{"compound": "TiSc₂O₅", "space_group": "Cmcm", "system": "no spin", "method": "DFT-r2SCAN", "mass density [g/cm³]": 3.62, "cohesive energy per atom [eV per atom]": 7.02}
{"compound": "IrTi₅O₁₂", "space_group": "F222", "method": "r2SCAN+U", "mass density [g/cm³]": 4.95}